DFT results

According to N12-SX, the Al2GaPSb2(100) surface [Imm2, No. 44] (8.4 Å slab) has a calculated band gap of 1.55 eV.